Relaxed structures from a DFT study of the reaction O-Co(C5H5)* + H2 → O-CoH* + CpH (co-reactant's ligand exchange; following O-H* + CoCp2 → O-Co(C5H5)* + CpH; the grafted Co is bonded to one O and one OH of the surface) on α-cristobalite SiO2(101) with 4.9 single silanols per nm²

They can include metastable forms and reference structures, such as a clean host or a free molecule. Learned potentials proposed many of the starting structures, and made any amorphous part.

A slab (CoH16O64Si32, net moment 3 μB), relaxed in r2SCAN+rVV10 with the first 40 atoms held:
113
Lattice="12.8567 0 0 -2.0524 12.6918 0 0 0 25" pbc="T T F"
H 7.08 2.814 6
H 3.353 5.987 6
H -0.375 9.16 6
H 8.755 12.333 6
H 1.73 0.184 6.474
H 10.859 3.357 6.474
H 7.132 6.53 6.474
H 3.405 9.703 6.474
O 5.86 1.102 7.332
O 2.133 4.275 7.332
O 11.262 7.448 7.332
O 7.535 10.621 7.332
Si 6.589 2.542 7.355
Si 2.862 5.715 7.355
Si -0.866 8.888 7.355
Si 8.264 12.061 7.355
Si 2.254 0.294 7.843
O 9.266 0.518 7.774
Si 11.383 3.467 7.843
O 5.539 3.691 7.774
Si 7.656 6.64 7.843
O 1.812 6.864 7.774
Si 3.929 9.813 7.843
O 10.942 10.037 7.774
O 0 2.816 7.898
O 9.129 5.989 7.898
O 5.402 9.162 7.898
O 1.675 12.335 7.898
Si 5.232 0.017 8.345
O 2.383 1.84 8.29
Si 1.505 3.19 8.345
O 11.512 5.013 8.29
Si 10.634 6.363 8.345
O 7.785 8.186 8.29
Si 6.907 9.536 8.345
O 4.058 11.358 8.29
O 7.806 2.577 8.414
O 4.078 5.75 8.414
O 0.351 8.923 8.414
O 9.48 12.096 8.414
Si 9.106 1.72 8.848
O 10.407 2.676 8.865
Si 5.377 4.891 8.857
O 6.679 5.847 8.864
Si 1.65 8.067 8.859
O 2.956 9.018 8.862
Si 10.779 11.238 8.852
O -0.776 12.193 8.863
O 5.277 0.654 9.823
O 1.523 3.828 9.827
O 10.644 7.003 9.825
O 6.921 10.167 9.831
O 8.921 1.14 10.346
O 10.566 10.666 10.346
O 5.185 4.313 10.355
O 1.455 7.529 10.37
Si 4.556 0.392 11.236
O 0.047 2.186 11.245
O 9.158 5.368 11.245
O 1.729 11.67 11.188
Si 0.852 3.592 11.271
Si 9.964 6.773 11.265
O 5.469 8.507 11.265
Si 6.253 9.921 11.272
O 3.547 1.613 11.538
O -0.149 4.814 11.606
O 8.961 7.994 11.599
O 5.236 11.139 11.603
Si 9.401 1.376 11.873
Si 5.637 4.509 11.9
Si 1.911 7.746 11.913
Si 11.06 10.877 11.876
O 10.858 0.755 12.149
O -0.333 10.253 12.095
O 9.504 2.941 12.234
O 7.117 3.918 12.155
O 3.379 7.122 12.153
O -1.672 12.446 12.241
O 5.733 6.074 12.284
O 2.029 9.301 12.326
O 5.713 0.418 12.385
Si 12.409 1.131 12.379
O 2.01 3.581 12.402
Si 8.662 4.313 12.379
O 11.121 6.78 12.394
Si 4.929 7.468 12.401
O 7.405 9.969 12.408
Si 1.197 10.697 12.399
Si 3.325 2.692 12.729
Si 5.014 12.305 12.691
O 8.331 0.595 12.816
O 4.592 3.694 12.833
Si -0.402 5.935 12.75
O 0.855 6.944 12.845
Si 8.736 9.111 12.753
O 10.001 10.112 12.835
O -0.22 1.796 13.848
O 8.903 4.971 13.848
O 1.434 11.474 13.778
O 5.16 8.145 13.862
H 3.174 0.919 14.073
O 3.015 1.877 14.105
H 0.681 1.744 14.195
H 9.812 4.936 14.177
O -0.764 5.215 14.166
H 6.053 8.074 14.224
O 8.388 8.4 14.174
O 4.707 11.6 14.169
H -0.327 4.384 14.377
H 8.836 7.578 14.395
H 5.333 10.934 14.48
Co 2.827 11.21 14.984
H 3.1 10.566 16.365

A slab (CoH16O64Si32, net moment 3 μB), relaxed in r2SCAN+rVV10 with the first 40 atoms held:
113
Lattice="12.8567 0 0 -2.0524 12.6918 0 0 0 25" pbc="T T F"
H 7.08 2.814 6
H 3.353 5.987 6
H -0.375 9.16 6
H 8.755 12.333 6
H 1.73 0.184 6.474
H 10.859 3.357 6.474
H 7.132 6.53 6.474
H 3.405 9.703 6.474
O 5.86 1.102 7.332
O 2.133 4.275 7.332
O 11.262 7.448 7.332
O 7.535 10.621 7.332
Si 6.589 2.542 7.355
Si 2.862 5.715 7.355
Si -0.866 8.888 7.355
Si 8.264 12.061 7.355
Si 2.254 0.294 7.843
O 9.266 0.518 7.774
Si 11.383 3.467 7.843
O 5.539 3.691 7.774
Si 7.656 6.64 7.843
O 1.812 6.864 7.774
Si 3.929 9.813 7.843
O 10.942 10.037 7.774
O 0 2.816 7.898
O 9.129 5.989 7.898
O 5.402 9.162 7.898
O 1.675 12.335 7.898
Si 5.232 0.017 8.345
O 2.383 1.84 8.29
Si 1.505 3.19 8.345
O 11.512 5.013 8.29
Si 10.634 6.363 8.345
O 7.785 8.186 8.29
Si 6.907 9.536 8.345
O 4.058 11.358 8.29
O 7.806 2.577 8.414
O 4.078 5.75 8.414
O 0.351 8.923 8.414
O 9.48 12.096 8.414
Si 10.778 11.246 8.848
Si 9.103 1.716 8.851
O 10.409 2.67 8.866
Si 5.378 4.893 8.851
O 6.681 5.846 8.866
Si 1.649 8.066 8.86
O 2.957 9.014 8.862
O -0.771 12.192 8.866
O 5.271 0.662 9.821
O 1.543 3.806 9.834
O 10.65 6.987 9.834
O 6.947 10.156 9.831
O 8.9 1.114 10.336
O 5.185 4.314 10.35
O 1.442 7.52 10.367
O 10.539 10.748 10.365
O 1.92 11.532 11.186
Si 4.666 0.293 11.265
O 0.155 2.081 11.257
Si 0.912 3.514 11.282
O 9.314 5.27 11.298
Si 10.051 6.713 11.308
O 5.572 8.443 11.276
Si 6.34 9.87 11.294
O 3.569 1.435 11.649
O -0.118 4.686 11.662
O 9.027 7.898 11.692
O 5.299 11.05 11.659
Si 9.446 1.265 11.852
Si 5.728 4.466 11.869
Si 1.97 7.658 11.896
O -0.255 10.194 11.9
Si -1.726 10.827 11.864
O 10.928 0.614 11.978
O 7.202 3.843 12.03
O 3.454 7.034 12.014
O 9.582 2.821 12.257
O 5.798 6.007 12.333
O 5.842 0.386 12.366
Si 12.425 1.057 12.365
O 2.111 3.511 12.376
Si 8.739 4.201 12.379
O 11.254 6.736 12.387
Si 4.984 7.402 12.376
O 2.073 9.192 12.394
O 7.519 9.898 12.394
Si 1.256 10.595 12.362
O -1.559 12.387 12.408
Si 3.431 2.647 12.695
O 8.445 0.466 12.837
O 4.71 3.607 12.809
Si -0.319 5.843 12.785
O 0.978 6.802 12.847
Si 8.84 9.059 12.817
O 10.126 10.044 12.842
Si 5.089 12.201 12.778
O 1.295 11.409 13.73
O 12.556 1.803 13.805
O 8.816 4.807 13.876
O 5.207 7.998 13.87
O 3.178 1.842 14.131
H 4.959 8.91 14.058
Co 2.09 0.018 14.193
H 9.678 5.043 14.236
O -0.646 5.136 14.212
O 4.816 11.503 14.22
H -0.447 4.196 14.285
O 8.695 8.457 14.305
H 7.882 7.989 14.515
H 3.901 11.552 14.52
H 0.003 1.242 14.553
H 3.078 2.353 14.94
H 1.076 0.21 15.39
